Computed values

r²SCAN+rVV10 with HSE06 band edges run on cubic NaCl (100)/monoclinic InGa3N4 (010) [wurtzite (11-20)] interface finished: valence offset (film less substrate) = -2.90 eV, conduction offset (film less substrate) = 1.59 eV